Simulation summary

formula; symmetry; case; theory; remark; result
aqueous [In(C3H3O4)(H2O)5]²⁺; -; "octahedral, singlet, ligand bound by 1 carboxyl O, protonated at carboxyl O; ligand, in any protonation state: malonate"; B3LYP-D4/C-PCM with no outer waters; -; "O–H distance for the bond involving the most positive hydrogen atom 0.974 angstrom; zero point energy E_ZP 501.2 kJ/mol; CN of In 6"
gas-phase reaction V(NtBu)(NMe2)3 → V(NtBu)(NMe2)2 + NMe2; -; -; ωB97M-V//PBE0-D3(BJ); "not checked against measurements; unsure, as CCSD(T) disagrees"; "bond-breaking enthalpy at 298 K 266.9 kJ/mol; Gibbs energy change on reaction at 298 K and 1 bar 205 kJ/mol; Gibbs energy change on reaction at 500 K and 1 bar 163 kJ/mol; Gibbs energy change on reaction at 700 K and 1 bar 121 kJ/mol"
wurtzite AlN; P63mc; P on Al's site, charge -3, spin 1/2, about C1 symmetry, nucleus: Al with 4 N at 1.86 to 1.92 Å and 1 P at 2.55 Å, 2.55 Å from the atom with the most spin; DD-PBE0 on HSE06 geometries; this charge is never the stable one; "²⁷Al quadrupolar coupling constant -4.09 MHz; atomic spin population (Voronoi partitioning) 0.018 electrons"
pristine Ru(0001); -; "O atom (bonded to 3 Ru of the surface; one of 2 alike) of reacted O2 (split into 2 × O (on Ru)), adsorption density 0.99 nm⁻²"; r²SCAN on r²SCAN+rVV10 geometries; other products may be lower; "Bader atomic charge q(O) in the electronic ground state -0.83 e; Bader charge on core-ionised O, counting the hole's positive charge -0.64 e; ΔN_Bader of the adsorbate (core-hole state minus ground state, overestimates charge transfer) 0.82"
amorphous SiO2 with 4.1 OH/nm²; -; "reaction [C2H2N3]* + MoO2Cl2 → Cl* + [C2H2N3]MoO2Cl at a full inhibitor layer of 1,2,4-triazole (bound by triazole + OH* → C2H2N3* + H2O; 3.4 per nm²), in-plane cell area 1.45 nm², pressure of the gas 10 Pa"; transition-state theory on optB88-vdW//r²SCAN+rVV10; "not checked against measurements; from a constrained structure, not a true saddle; one patch of a glass that a learned potential made; the slab has a lower form; with estimated vibrations"; "activation energy of the reaction from the adsorbed state, from the local Arrhenius slope at 400 °C 1.74 eV; log k (base 10, k in s⁻¹) for the surface reaction from the adsorbed state at 400 °C 0.2; log10 of the backward rate constant (s⁻¹) at 400 °C 5.8; log10 of the reactive sticking probability at 400 °C -9.9"
bare Co(0001) surface; -; acetic acid adsorbed, in-plane cell area 0.84 nm², pressure of the gas 10 Pa; transition-state theory on rev-vdW-DF2//r²SCAN+rVV10; this method missed its lab check on desorption; log10(equilibrium coverage) of the molecularly adsorbed species at 250 °C, as a fraction of sites and with reactions neglected -5.8
amorphous InGaZnO4 of low density (5.24 g/cm³); -; "O atom (of a hydroxyl; neighbours Zn at 1.95 Å (which has 4 O), Zn at 2.07 Å (4 O), In at 2.35 Å (6 O); H at 0.969 Å; 0.97 Å from the defect) at interstitial H (charge +1; as a hydroxyl; nearest metals Zn at 2.4 Å, Zn at 2.5 Å, In at 2.7 Å, Ga at 3.5 Å and In at 3.6 Å)"; r²SCAN with half a core hole; "such values missed their lab check; a learned potential made the glass"; "O K-edge absorption onset shift relative to the same atom without the defect 2.65 eV; E_centroid(with defect) − E_centroid(without defect) for the same atom's O K-edge absorption 1.26 eV"
gaseous SiMe(OSiH3); -; name: methyl(siloxo)silicon; ωB97M-V//ωB97X-D3(BJ); -; "Si-centred 3p character of the orbital holding the additional electron in the structurally relaxed anion 88 %; O-centred 2p character of the orbital holding the additional electron in the structurally relaxed anion 5 %; √⟨r²⟩ of the excess-electron orbital at the anion's equilibrium structure 2.1 angstrom"
adlayer of NbCp on Si-terminated NbSi2(10-12); -; surface cell area 2.05 nm²; RPBE//rev-vdW-DF2; "not checked against measurements; the surface itself rearranges; lies above a mixture of thinner and denser layers in rev-vdW-DF2"; adsorbate formation energy averaged over the layer, 4.4 nm⁻², with chemical potentials set by Nb(s), CH4(g) and H2(g) 6.39 eV
five-coordinate site of α-AlF3(01-12); -; reaction Al(NH3)* + 3 F* → Al vacancy + AlF3(NH3)(g) at a top Al atom (originally bonded to 5 F), 1.92 nm² surface cell; r²SCAN+rVV10; not checked against measurements; desorption energy (E_des) of the etch product 6.32 eV
amorphous In-Ga-Zn-O (In:Ga:Zn = 2:1:3); -; O atom (of those within 4 Å) whose 1s level changes most at interstitial H (charge -1); LAK ΔSCF on r²SCAN geometries; "not checked against measurements; a learned potential made the glass; some sites aren't minima in HSE06; some sites include a lasting rearrangement of the glass; most sites probably have a lower form"; site-to-site variation (1σ) in the O 1s core-level shift across 8 sites 0.28 eV
unsupported 8-cation-layer HfO2 (100) slab cleaved from the cubic Fm-3m phase; -; no adsorbates, symmetry imposed; PBEsol on r²SCAN+rVV10 geometries; "not checked against measurements; keeps its phase only while its symmetry is held"; "surface energy σ (mean of both faces) 2.52 J/m^2; energy with respect to the bulk monoclinic (P21/c) phase 702.6 meV per cation; size of the vacuum-level shift from one face to the other 0.00 eV"
rocksalt (RS) GaN supercell with 6.25 substitutional Zn atoms per 100 cation sites and 2.08 compensating vacancies per 100 N sites; -; relaxed lattice parameters and positions (zero stress), one Ga45Zn3N47 SQS, no configurational averaging; r²SCAN+rVV10; -; volume per cation 18.82 Å3
the reaction CHCCHCO* → CCCHCO* + H* on Si-terminated CoSi2(111); -; -; r²SCAN+rVV10//rev-vdW-DF2; not checked against measurements; reaction energy E_rxn, non-interacting separate adsorbates 0.76 eV
hydroxylated α-Al2O3(0001), with 15.3 bridging OH per nm²; -; "band of the rock of CH3 bonded to N (the 3rd highest in wavenumber of 3 such; 2 modes per cell) at the reacting site after the step O-H* + SiMe2(NMe2)2 → O-SiMe2(NMe2)* + HNMe2, 1.4 nm² cell"; PBEsol; "not checked against measurements; the product may have lower forms; rough, from few k-points"; in-plane IR intensity per cell (x + y) 17 km/mol
gaseous acetic acid (AcOH); -; O atom (bonded to H and C), isolated-molecule calculation; r²SCAN ΔSCF on r²SCAN+rVV10 geometries; -; "O 1s core-electron binding energy (CEBE) relative to vacuum after calibration to a single measured line 540.14 eV; O 1s BE shift from O with 2 bonded H neighbors in H2O vapor 0.24 eV; initial-state contribution to the oxygen 1s chemical shift from oxygen with 2 bonded hydrogen neighbours in H2O vapour 1.29 eV; O 1s final-state shift (screening part only) vs. O bonded to 2 H in H2O(g) -1.05 eV"
diamond cubic Si; Fd-3m; Pt_Si-Na_i pair, total magnetization (μB): 1 for q = +2, 0 for q = +1; HSE06; "the spin is unsure; the pair isn't bound at some charges; one charge would lose its carrier to a band"; "ΔQ (+2/+1) 2.34 amu^½ Å; largest atom displacement on changing charge state, +2/+1 0.15 angstrom"
Al-doped tetragonal HfO2 (P42/nmc, 12.5% cation substitution, 3.12% of O sites vacant for charge compensation) with dopants sequentially filling adjacent cation planes perpendicular to the b axis of the polar phase; -; no external stress, supercell composition Hf28Al4O62; HSE06 on r²SCAN+rVV10 geometries; not checked against measurements; theoretical energy band gap (counting any defect levels) 5.88 eV
elemental Cu in bulk form; Fm-3m; etch reaction Cu(s) + 2 HCl(g) + 2 pyridine(g) → CuCl2(py)2(g) + H2(g) (py = pyridine); RPBE//r²SCAN+rVV10; only r2SCAN+rVV10 has a lab check's verdict; overall ΔE per removed atom -0.23 eV
the reactant complex of the gas-phase ligand exchange TaF5 + SiH(CH3)3 → TaHF4 + SiF(CH3)3; -; singlet; ωB97M-V//ωB97X-D3(BJ); not checked against measurements; H_rel (298 K, separated reactants as zero) -45.1 kJ/mol
wurtzite-type GaN with scandium substituted on 25% of the cation sites; -; (0001)-oriented film at +1% biaxial strain, single Ga36Sc12N48 special quasirandom structure; r²SCAN+rVV10; -; "volume per cation 24.25 Å3; c/a 1.559; internal parameter u averaged over the cell 0.3877; average in-plane normal stress, (σ_1 + σ_2)/2, tension positive 3.2 GPa"
Ruddlesden-Popper Sr2TiO4 with 4 Sr replaced by Ba per 4 formula units; -; lowest arrangement found, stress-free, space group P4/nmm, the ideal Ruddlesden-Popper cell's axes a ≤ b; PBEsol; not checked against measurements; "lattice parameter a 3.929 angstrom; unit-cell dimension b 3.929 angstrom; c 12.859 angstrom; V_cell/Z 99.24 Å3; average bond angle at the anions bridging octahedra 179.9 deg"
gas-phase ligand exchange between YCl3 and AlH3 to form YHCl2 and AlH2Cl; -; -; CCSD(T)//ωB97X-D3(BJ); not checked against measurements; reaction enthalpy ΔH_r (298 K) 70.0 kJ/mol
the gas-phase reaction Ru(MeCp)(dmpd) + H2 → Ru(MeCp)H + Hdmpd; -; dmpd: 2,4-dimethylpentadienyl; transition-state theory on PBE0-D3(BJ); "not checked against measurements; the saddle lies below the separated products; oxidative addition wasn't searched"; "log10 k_eff (s⁻¹) per molecule at 100 Pa co-reactant pressure and 200 °C -17.6; log10 k_eff (s⁻¹) per molecule at 100 Pa co-reactant pressure and 300 °C -12.5; log10 k_eff (s⁻¹) per molecule at 100 Pa co-reactant pressure and 400 °C -9.3"